First-principles data

[SevenNet-l3i5 (machine-learned potential)] Al₂Cu (I4/mmm), pressure: 3 GPa (remark: without LO-TO splitting): maximum zone-center phonon frequency (no LO-TO splitting) = 314 cm⁻¹